Calculated properties

At the optB88-vdW//rev-vdW-DF2 level, CH3CH(CH3)OH adsorbed on Ru(0001) already carrying 2.9 CH2CHCH2 adsorbates per square nanometre (1.02 nm² cell) (remark: the same calculation in rev-vdW-DF2 missed its lab check on clean surfaces) shows a chemisorption or physisorption energy (negative if bound) of -0.79 eV.